Calculated properties

tetragonal Y<sub>2</sub>ZnAl (P4/mmm, no. 123), neutral H interstitial, 32-atom simulation cell; SOGGA; electronic DOS in a window of about ±0.4 eV centered on the Fermi energy 0.608 states/eV per atom
(001)-oriented orthorhombic V<sub>3</sub>CrMn surface (Cmcm, no. 63), 6.1 Å thick film; r2SCAN-L; calculated E<sub>gap</sub> 0.0 eV
Mg2Zn5Te7 (Imm2), neutral Mg vacancy, 28-atom cell; DFT-r2SCAN (remark: doubtful); cell spin magnetic moment 0.081 Bohr magnetons
Ca3Zn2As4 (C2/m), (010) surface, 6.2 Å film; r2SCAN+SOC (remark: doubtful: it includes the strain energy of another functional's geometry); E<sub>surf</sub> 0.9 J/m²
(10-10)-oriented trigonal MgAgCl<sub>3</sub> surface (P-31m, no. 162), 22.7 Å thick film; DFT-HSE06; calculated lowest direct bandgap 4.576 eV
(10-11)-oriented rhombohedral Ta<sub>5</sub>Nb<sub>2</sub>Co<sub>6</sub> surface (R-3m, no. 166), 4.2 Å thick film; DFT-r2SCAN; total magnetic moment per atom 0.5 Bohr magnetons per atom
Zr6GaBi2 (P-62m); HSE12s; calculated E<sub>gap</sub> 0.0 eV
monoclinic Ba<sub>2</sub>Ta<sub>2</sub>O<sub>7</sub> (C2/m, no. 12); DFT-PBEsol; average electron effective mass 0.53 m_0
rhombohedral magnesium cyanamide (MgCN<sub>2</sub>) (R-3m, no. 166), Ca-for-Mg substitution, on 1 of 16 sublattice sites; rev-vdW-DF2 (remark: doubtful: it includes the strain energy of another functional's geometry); substitution energy E<sub>sub</sub> -0.7 eV
(110)-oriented tetragonal ScAuAg surface (I4mm, no. 107), 9.9 Å thick film; DFT-PBEsol; E<sub>surf</sub> 1.3 J/m²
Mg7Sc (I4/mmm), neutral Mg vacancy (next to 12 Mg), 72-atom cell, Mg-rich; DFT-PBEsol; energy of formation 1.0 eV
orthorhombic Ta<sub>5</sub>W (Cmmm, no. 65); DFT-HSE06 (remark: doubtful: it includes the strain energy of another functional's geometry); formation energy 0.0 eV per atom